{"compound": "Rb3ThSbO6", "space_group": "R-3c, #167", "method": "r2SCAN", "bulk modulus [GPa]": 48}